Simulation summary

When a sheet of GeS is calculated with r2SCAN, the ionization potential is 5.36 eV.